Simulation summary

We ran HSE06 on H_i defect in amorphous Ga-Zn oxide, cation ratio Ga:Zn = 1:2 (mean over 4 sites with 1 Ga + 1 Zn around the site) (remark: a learned potential made the glass; not checked against measurements; in r2SCAN it would probably ionise first at some sites) and found that its lowest single-hop barrier (charge -1, H moves among the metals) is 0.85 eV.

We ran HSE06 on a-In-Ga-Zn-O (In:Ga:Zn = 5:1:6) containing an F_i defect (mean over sites) (remark: a learned potential made the glass; not checked against measurements; a lower hop is often missed; one hop doesn't show how mobile it is) and found that its lowest single-hop barrier (charge -1, F moves to another place) is 0.92 eV.

We ran HISS on an intact N2 molecule in the interstitial space of amorphous In–Ga–Zn oxide (In/Ga/Zn = 4/1/1) (mean over sites beside voids) (remark: a learned potential made the glass; not checked against measurements; a lower hop is often missed; one hop doesn't show how mobile it is) and found that its lowest single-hop barrier (charge 0, N2 moves to another place) is 1.97 eV.

We ran HISS on O_i defect in amorphous Ga-Zn oxide, cation ratio Ga:Zn = 5:1 (mean over sites) (remark: a learned potential made the glass; not checked against measurements; a lower hop is often missed) and found that its lowest single-hop barrier (charge -2, the spare oxide ion moves on) is 1.19 eV.

When a-In-Ga-Zn-O (In:Ga:Zn = 10:1:1) containing an Cl_i defect (mean over sites) is calculated with DD-PBE0 (remark: a learned potential made the glass; not checked against measurements; a lower hop is often missed; one hop doesn't show how mobile it is), the lowest single-hop barrier (charge -1, Cl moves to another place) is 1.89 eV.

When a-In-Ga-Zn-O (In:Ga:Zn = 1:1:4) containing an F_i defect (mean over sites) is calculated with HSE06 (relaxed in HSE06) (remark: a learned potential made the glass; not checked against measurements; a lower hop is often missed; one hop doesn't show how mobile it is), the lowest single-hop barrier (charge -1, F moves to another place) is 0.80 eV.

We ran HISS on the F_O defect in a-In-Ga-Zn-O with a cation ratio of In:Ga:Zn = 3:1:1 (mean over sites) (remark: a learned potential made the glass; not checked against measurements; a lower hop is often missed; one hop doesn't show how mobile it is) and found that its lowest single-hop barrier (charge +1, F moves to another place) is 1.52 eV.

We ran HISS on an O vacancy holding one H in amorphous Sn-Zn oxide (Sn:Zn = 1:2) (mean over sites) (remark: a learned potential made the glass; not checked against measurements) and found that its lowest single-hop barrier (charge +1, from H on metal to a hydroxyl) is 1.22 eV and its lowest single-hop barrier (charge +1, H moves among the metals) is 1.88 eV.

When an interstitial N2 molecule in amorphous InGaZnO4 of low density (5.24 g/cm³) (mean over sites beside voids) is calculated with HSE06 (relaxed in HSE06) (remark: a learned potential made the glass; not checked against measurements; a lower hop is often missed; one hop doesn't show how mobile it is; the sites that gave a value needn't be typical), the lowest single-hop barrier (charge 0, N2 moves to another place) is 1.84 eV.

We ran HISS on oxygen vacancy in amorphous In–Y–O (In:Y = 5:1) (mean over sites) (remark: a learned potential made the glass; not checked against measurements) and found that its lowest single-hop barrier (charge +2, the vacancy moves) is 0.72 eV.

We ran DD-PBE0 on Cl on O's site in amorphous In-Zn oxide (In:Zn = 2:1) (mean over sites) (remark: a learned potential made the glass; not checked against measurements; only 4 of 8 sites gave a value; a lower hop is often missed; one hop doesn't show how mobile it is; the sites that gave a value needn't be typical) and found that its lowest single-hop barrier (charge +1, Cl moves to another place) is 1.58 eV.

We ran HSE06 on H_i defect in amorphous In-Ga oxide, cation ratio In:Ga = 1:5 (mean over 12 sites with 1 Ga around the site) (remark: a learned potential made the glass; not checked against measurements; in r2SCAN it would probably ionise first at some sites) and found that its lowest single-hop barrier (charge -1, H moves among the metals) is 0.91 eV.

When interstitial F in amorphous In-Ga-Zn oxide (In:Ga:Zn = 1:4:1) (mean over sites) is calculated with r2SCAN (remark: a learned potential made the glass; not checked against measurements; a lower hop is often missed; one hop doesn't show how mobile it is), the lowest single-hop barrier (charge -1, F moves to another place) is 1.10 eV.

We ran HSE06 on F on O's site in amorphous In-Zn oxide (In:Zn = 1:5) (mean over sites) (remark: a learned potential made the glass; not checked against measurements; a lower hop is often missed; one hop doesn't show how mobile it is; the sites that gave a value needn't be typical) and found that its lowest single-hop barrier (charge +1, F moves to another place) is 1.61 eV.

When a single N2 molecule in an interstitial position in amorphous 5:1 In-Zn oxide (mean over sites beside voids) is calculated with HISS (remark: a learned potential made the glass; not checked against measurements; a lower hop is often missed; one hop doesn't show how mobile it is), the lowest single-hop barrier (charge 0, N2 moves to another place) is 1.76 eV.

When H_i defect in amorphous In-Sb oxide, cation ratio In:Sb = 5:1 (mean over sites) is calculated with DD-PBE0 (remark: a learned potential made the glass; not checked against measurements; only 4 of 12 sites gave a value; a larger cell would probably lower r2SCAN's barrier at most sites), the lowest single-hop barrier (charge -1, from H on metal to a hydroxyl) is 0.72 eV.

When the F_O defect in a-In-Ga-Zn-O with a cation ratio of In:Ga:Zn = 1:3:2 (mean over sites) is calculated with DD-PBE0 (remark: a learned potential made the glass; not checked against measurements; a lower hop is often missed; one hop doesn't show how mobile it is; the sites that gave a value needn't be typical), the lowest single-hop barrier (charge +1, F moves to another place) is 1.65 eV.